Simulation summary

compound & symmetry & theory & result \\
\hline
BaIn$_2$P$_2$ & P6$_3$/mmc, #194 & r2SCAN+rVV10 & electrons per atom (filled shells, Ba 5p) 6.0; band centre from the valence band top (filled shells, Ba 5p) -13.89 eV; electrons per atom (filled shells, In 5s) 1.1; band centre from the valence band top (filled shells, In 5s) -6.22 eV; electrons per atom (filled shells, In 5p) 1.8; electrons per atom (filled shells, P 3p) 4.2 \\
Ti$_4$FeGe$_3$ & I4/mcm, #140 & DFT (r2SCAN) & electrons per atom (filled shells, Ti 3d) 3.0; band centre from the Fermi level (filled shells, Ti 3d) -1.68 eV; electrons per atom (filled shells, Fe 3d) 6.7; band centre from the Fermi level (filled shells, Fe 3d) -2.86 eV; electrons per atom (filled shells, Ge 4s) 1.4; band centre from the Fermi level (filled shells, Ge 4s) -9.37 eV \\
LaIr$_4$Ge$_2$ & P4$_2$/mnm, #136 & DFT (r2SCAN) & electrons per atom (filled shells, Ge 4s) 1.3; band centre from the Fermi level (filled shells, Ge 4s) -9.96 eV; electrons per atom (filled shells, Ge 4p) 2.8; band centre from the Fermi level (filled shells, Ge 4p) -4.44 eV \\
Y7BCl12 & R-3 & r2SCAN+rVV10 & electrons per atom (filled shells, Y 4d) 1.7; band centre from the Fermi level (filled shells, Y 4d) -3.64 eV; electrons per atom (filled shells, B 2p) 2.7; band centre from the Fermi level (filled shells, B 2p) -1.81 eV; electrons per atom (filled shells, Cl 3p) 5.4; band centre from the Fermi level (filled shells, Cl 3p) -6.07 eV \\
C$_{13}$H$_6$CrO$_5$ & P$\bar{1}$, #2 & r2SCAN+rVV10 & electrons per atom (filled shells, O 2p) 4.5; band centre from the valence band top (filled shells, O 2p) -5.05 eV \\
YSc$_4$Cu$_5$ & P4/mmm, #123 & DFT (r2SCAN) & electrons per atom (filled shells, Y 4d) 2.3; band centre from the Fermi level (filled shells, Y 4d) -2.02 eV; electrons per atom (filled shells, Sc 3d) 1.9; band centre from the Fermi level (filled shells, Sc 3d) -1.90 eV; electrons per atom (filled shells, Cu 3d) 9.7; band centre from the Fermi level (filled shells, Cu 3d) -3.34 eV \\
HgSO$_4$·3H$_2$O & Cc, #9 & r2SCAN+rVV10 & electrons per atom (filled shells, Hg 5d) 9.9; band centre from the valence band top (filled shells, Hg 5d) -4.39 eV; electrons per atom (filled shells, H 1s) 0.4; band centre from the valence band top (filled shells, H 1s) -7.17 eV; electrons per atom (filled shells, S 3p) 1.2; band centre from the valence band top (filled shells, S 3p) -6.01 eV \\
C$_{16}$H$_8$Fe$_3$N$_2$O$_9$S$_2$ & P$\bar{1}$, #2 & r2SCAN+rVV10 & electrons per atom (filled shells, N 2p) 3.2; band centre from the valence band top (filled shells, N 2p) -6.19 eV; electrons per atom (filled shells, H 1s) 0.6; band centre from the valence band top (filled shells, H 1s) -6.14 eV; electrons per atom (filled shells, Fe 3d) 6.8; band centre from the valence band top (filled shells, Fe 3d) -2.26 eV \\